Calculated properties

anti-bixbyite Cd3N2, NM calculation / r²SCAN / density ρ: 7.61 g/cm3 / cohesive energy: 2.13 eV atom⁻¹ / electronic DOS g(E_F): 0.019 per eV per atom [experiment: Cd3N2 (Ia-3): density 7.67 g/cm³]
ZrNi2Zn3 [P6/mmm] / r²SCAN / magnetic moment: 0.00 Bohr magnetons per atom